## AcMg2Si2 [No. 123]
DFT-r2SCAN results
volumetric mass density: 4.80 g/cm3
energy above the convex hull of competing phases: -26 meV per atom
cohesive energy per atom: 3.74 eV/atom
Fermi-level density of states: 0.30 per eV per atom

## K2TeO4 [No. 14]
DFT-r2SCAN results
volumetric mass density: 3.28 g/cm3
energy above the convex hull of competing phases: 50 meV per atom
cohesive energy per atom: 3.70 eV/atom

## TiIrZn [No. 194]
DFT-r2SCAN results
volumetric mass density: 11.67 g/cm3
energy above the convex hull of competing phases: 182 meV per atom
cohesive energy per atom: 4.95 eV/atom
Fermi-level density of states: 0.68 per eV per atom

## La8Ga7MoO24 [No. 2]
DFT-HSE06 results
volumetric mass density: 7.18 g/cm3
energy above the convex hull of competing phases: 27 meV per atom